Computed values

Compound; Space group; Functional; Remark; Em (Cu_i, lowest-barrier path, HSE06) [eV]
TiSn2O6; P42/mnm; HSE06 (on a learned potential's structures, which DFT didn't relax again where its forces were small, with any size correction from that potential's own relaxations, and in HSE06's lattice); here with no correction for the supercell's size; 0.53